Computed values

Ca3V2O8 (space group C2/m) (-2.25% uniaxial strain along [010], other dimensions held) was studied in PET-OMat-S (machine-learned potential), where its E<sub>strained</sub> − E<sub>unstrained</sub> equals 3.088 meV atom⁻¹ and its applied uniaxial stress (σ > 0 for tension) equals -3.230 GPa.
Within DFT (r2SCAN), BaGe<sub>4</sub>O<sub>9</sub> (space group P321) (+0.8% biaxial strain parallel to (11-20)) is found to have an E<sub>strained</sub> − E<sub>unstrained</sub> of 0.941 meV atom⁻¹ and an average in-plane stress (tensile positive) of 1.408 GPa.
Within MACE-MPA-0 (machine-learned potential), L12 FePt<sub>3</sub> (-0.8% [111] uniaxial strain) (remark: not the ground state) is found to have an E<sub>strained</sub> − E<sub>unstrained</sub> of 0.949 meV atom⁻¹ and an applied uniaxial stress (σ > 0 for tension) of -2.548 GPa.
UCoAl<sub>4</sub> intermetallic (space group P-62m) (uniaxially strained by +3% along [0001], zero transverse strain) was studied in MACE-MPA-0 (machine-learned potential), where its E<sub>strained</sub> − E<sub>unstrained</sub> equals 8.335 meV atom⁻¹ and its applied uniaxial stress (σ > 0 for tension) equals 5.283 GPa.
Co<sub>3</sub>Pd<sub>5</sub> intermetallic (space group P4/mmm) ((001) biaxial strain, ε<sub>∥</sub> = +3%, ε<sub>⊥</sub> = 0) was studied in PET-OMat-S (machine-learned potential), where its E<sub>strained</sub> − E<sub>unstrained</sub> equals 25.12 meV atom⁻¹ and its average in-plane stress (tensile positive) equals 9.083 GPa.
Within PET-OMAD-S+D3(BJ) (machine-learned potential), Hf2SnSSe5 (space group P3m1) (+1% biaxial strain in the (0001) plane) is found to have an E<sub>strained</sub> − E<sub>unstrained</sub> of 1.861 meV atom⁻¹ and an average in-plane stress (tensile positive) of 1.292 GPa.
Within EAM (force field), Fe<sub>3</sub>Co<sub>3</sub>Ni intermetallic (space group I4mm) (-1.2% biaxial strain parallel to (110)) is found to have an E<sub>strained</sub> − E<sub>unstrained</sub> of 1.068 meV atom⁻¹ and an average in-plane stress (tensile positive) of -1.397 GPa.
Within MS0, magnesium beryllium zinc telluride (Mg<sub>2</sub>BeZn<sub>2</sub>Te<sub>5</sub>) (space group I-4m2) (-1.6% [110] uniaxial strain) is found to have an E<sub>strained</sub> − E<sub>unstrained</sub> of 0.671 meV atom⁻¹ and an applied uniaxial stress (σ > 0 for tension) of -0.583 GPa.
Within DFT (r2SCAN), calcium bismuth oxide (CaBi<sub>2</sub>O<sub>6</sub>) (space group P-31m) (-0.5% biaxial strain parallel to (10-10)) is found to have an E<sub>strained</sub> − E<sub>unstrained</sub> of 0.445 meV atom⁻¹ and an average in-plane stress (tensile positive) of -0.696 GPa.
Within SevenNet-l3i5 (machine-learned potential), zirconium oxide (Zr<sub>3</sub>O) (space group P6<sub>3</sub>22) (-0.5% biaxial strain parallel to (0001)) is found to have an E<sub>strained</sub> − E<sub>unstrained</sub> of 0.477 meV atom⁻¹ and an average in-plane stress (tensile positive) of -0.833 GPa.
Within PET-OMat-S (machine-learned potential), monoclinic AgS<sub>2</sub>Sb (space group C2/c) (-1.2% biaxial strain parallel to (100)) is found to have an E<sub>strained</sub> − E<sub>unstrained</sub> of 0.700 meV atom⁻¹ and an average in-plane stress (tensile positive) of -0.378 GPa.
Mn<sub>2</sub>AgAl<sub>3</sub> intermetallic (space group P4/mmm) (-1.5% [001] uniaxial strain) was studied in DFT (PBEsol), where its E<sub>strained</sub> − E<sub>unstrained</sub> equals 0.445 meV atom⁻¹ and its applied uniaxial stress (σ > 0 for tension) equals -0.729 GPa.
Ti2Fe2Ir2SnAl (space group P-4m2) (-3% uniaxial strain along [110], other dimensions held) was studied in MACE-MPA-0 (machine-learned potential), where its E<sub>strained</sub> − E<sub>unstrained</sub> equals 11.74 meV atom⁻¹ and its applied uniaxial stress (σ > 0 for tension) equals -9.437 GPa.
HfTiRh6In4 (space group Amm2) (+2% biaxial strain in the (001) plane, other dimensions held) was studied in PET-MAD-S 1.6 (machine-learned potential) (remark: doubtful: it relaxed to a cell whose proportions differ from the given one's by over 8%), where its E<sub>strained</sub> − E<sub>unstrained</sub> equals 13.67 meV atom⁻¹ and its average in-plane stress (tensile positive) equals 6.395 GPa.
Within DFT (r2SCAN), antifluorite Mg2Ge (space group Fm-3m) (+1% biaxial strain in the (111) plane) is found to have an E<sub>strained</sub> − E<sub>unstrained</sub> of 1.655 meV atom⁻¹ and an average in-plane stress (tensile positive) of 1.304 GPa.
Within DFT (PBEsol), CuAg3V4O12 (space group Immm) (+3% biaxial strain in the (001) plane) is found to have an E<sub>strained</sub> − E<sub>unstrained</sub> of 22.43 meV atom⁻¹ and an average in-plane stress (tensile positive) of 12.01 GPa.
Within WC, CuIO<sub>2</sub>Sr<sub>2</sub> (space group R-3m) (-0.8% biaxial strain parallel to (0001)) is found to have an E<sub>strained</sub> − E<sub>unstrained</sub> of 0.958 meV atom⁻¹ and an average in-plane stress (tensile positive) of -0.834 GPa.
BaFeO<sub>8</sub>S<sub>2</sub> (space group P-3m1) (+0.75% [0001] uniaxial strain) was studied in PET-OMat-S (machine-learned potential), where its E<sub>strained</sub> − E<sub>unstrained</sub> equals 0.125 meV atom⁻¹ and its applied uniaxial stress (σ > 0 for tension) equals 0.374 GPa.
NiAg<sub>4</sub>Al<sub>5</sub> intermetallic (space group P3m1) (-3% biaxial strain parallel to (0001)) was studied in PET-OMat-S (machine-learned potential), where its E<sub>strained</sub> − E<sub>unstrained</sub> equals 13.59 meV atom⁻¹ and its average in-plane stress (tensile positive) equals -4.865 GPa.
SnPb2Si13 (space group P-42m) (+2.4% biaxial strain in the (001) plane, other dimensions held) was studied in DFT (PBEsol), where its E<sub>strained</sub> − E<sub>unstrained</sub> equals 13.56 meV atom⁻¹ and its average in-plane stress (tensile positive) equals 3.786 GPa.
Within PET-MAD-S 1.6 (machine-learned potential), spinel O<sub>4</sub>Ti<sub>2</sub>Zn (-2% biaxial strain parallel to (111)) is found to have an E<sub>strained</sub> − E<sub>unstrained</sub> of 6.082 meV atom⁻¹ and an average in-plane stress (tensile positive) of -4.585 GPa.
Within PET-OMat-S (machine-learned potential), copper gallium tin selenide (CuGaSnSe<sub>4</sub>) (space group I-4) (-1% biaxial strain parallel to (001)) is found to have an E<sub>strained</sub> − E<sub>unstrained</sub> of 0.758 meV atom⁻¹ and an average in-plane stress (tensile positive) of -0.479 GPa.
CaFeOTe (space group P2<sub>1</sub>/m) (+2% biaxial strain parallel to (001)) was studied in PET-OMat-S (machine-learned potential), where its E<sub>strained</sub> − E<sub>unstrained</sub> equals 7.426 meV atom⁻¹ and its average in-plane stress (tensile positive) equals 2.518 GPa.
Within EAM (force field), μ-Co<sub>6</sub>Ta<sub>7</sub> (-0.5% biaxial strain parallel to (0001)) is found to have an E<sub>strained</sub> − E<sub>unstrained</sub> of 0.639 meV atom⁻¹ and an average in-plane stress (tensile positive) of -1.422 GPa.